Task: estimate the r2SCAN+rVV10 result for Cs$_{2}$RbSb$_{2}$Cl$_{9}$ [#164].
Answer: cesium 5p occupation number per atom 6.0, DOS-weighted average of E − E$_{VBM}$ over occupied Cs 5p states -7.72 eV, rubidium 4p occupation number per atom 6.0, DOS-weighted average of E − E$_{VBM}$ over occupied Rb 4p states -10.72 eV, antimony 5s occupation number per atom 1.9 and DOS-weighted average of E − E$_{VBM}$ over occupied Sb 5s states -7.74 eV

Task: estimate the r2SCAN+rVV10 result for C$_{3}$H$_{2}$Cl$_{3}$N$_{3}$ [#14].
Answer: chlorine 3p occupation number per atom 5.0 and DOS-weighted average of E − E$_{VBM}$ over occupied Cl 3p states -2.41 eV

Task: estimate the r2SCAN result for Ag$_{6}$InSb [#123].
Answer: silver 4d occupation number per atom 9.8, E$_{F}$-referenced center of mass of the occupied Ag 4d partial DOS -4.99 eV, indium 5s occupation number per atom 1.4, E$_{F}$-referenced center of mass of the occupied In 5s partial DOS -5.93 eV, indium 5p occupation number per atom 2.5 and E$_{F}$-referenced center of mass of the occupied In 5p partial DOS -3.39 eV

Q: What does r2SCAN give for Mg$_{4}$Ni [#72]?
A: The nickel 3d occupation number per atom is 9.2 and the E$_{F}$-referenced center of mass of the occupied Ni 3d partial DOS is -1.65 eV.

Task: estimate the r2SCAN result for Sr$_{8}$La$_{3}$Ru$_{3}$O$_{21}$ [#1].
Answer: oxygen 2p occupation number per atom 5.0 and DOS-weighted average of E − E$_{VBM}$ over occupied O 2p states -2.30 eV

Task: estimate the r2SCAN+rVV10 result for Tl$_{2}$(HF$_{2}$)F [#71].
Answer: thallium 6s occupation number per atom 1.8, DOS-weighted average of E − E$_{VBM}$ over occupied Tl 6s states -2.70 eV, thallium 6p occupation number per atom 0.5, DOS-weighted average of E − E$_{VBM}$ over occupied Tl 6p states -3.33 eV, hydrogen 1s occupation number per atom 0.3 and DOS-weighted average of E − E$_{VBM}$ over occupied H 1s states -7.47 eV

Q: What does r2SCAN give for MnPd$_{6}$Zn$_{3}$ [#11]?
A: The manganese 3d occupation number per atom is 5.4, the E$_{F}$-referenced center of mass of the occupied Mn 3d partial DOS is -3.27 eV, the palladium 4d occupation number per atom is 9.5, the E$_{F}$-referenced center of mass of the occupied Pd 4d partial DOS is -2.91 eV, the zinc 3d occupation number per atom is 10 and the E$_{F}$-referenced center of mass of the occupied Zn 3d partial DOS is -7.25 eV.

Task: estimate the r2SCAN result for TaRhCu$_{2}$ [#119].
Answer: tantalum 5d occupation number per atom 4.1, E$_{F}$-referenced center of mass of the occupied Ta 5d partial DOS -3.35 eV, rhodium 4d occupation number per atom 8.3, E$_{F}$-referenced center of mass of the occupied Rh 4d partial DOS -3.46 eV, copper 3d occupation number per atom 9.6 and E$_{F}$-referenced center of mass of the occupied Cu 3d partial DOS -3.84 eV